Calculated properties

rhombohedral LuLa₁₅Ba₈O₃₂ (space group R-3m) by HSE06 => mass per unit volume 5.68 g/cm3, energy above the convex hull of competing phases 4 meV per atom
rhombohedral WTe₇S₁₆ (space group R-3m) by HSE06+D3 => maximum local magnetic moment 1.12 μ_B, μ0M 0.04 T
SnV4O12 (space group C2) by r²SCAN+U => E_f -2.20 eV per atom
trigonal Hf₂CaN₃(10-13) surface (space group P-3m1) by r2SCAN => surface energy 1.59 J/m^2